Computed values

According to PET-MAD-S 1.6 (machine-learned potential), Ga2GeTe (I-42d) has a volume of 26 Å³/atom.
At the DFT (r2SCAN) level, CuIrZr (Cmcm) shows a longest distance from Zr to its first shell of neighbours of 3.374 Å.